Calculated properties

[r2SCAN meta-GGA] monoclinic AlNbO4 in C2/m: atomic volume = 11.7 A^3/atom